{"compound": "monoclinic ZrO2", "space_group": "P21/c", "system": "pair made of N at the O position and La at the Zr position, charge +1, spin 1/2, on the O site with 3 Zr at a mean 2.09 Å, about C1 symmetry, nucleus: Zr with 7 O at 2.04 to 2.31 Å, 3.15 Å from the atom with the most spin", "method": "HSE06", "remark": "the isotropic part lacks core polarization", "axial hyperfine parameter b of ⁹¹Zr (defined by A∥ = a + 2b) [MHz]": -2.76}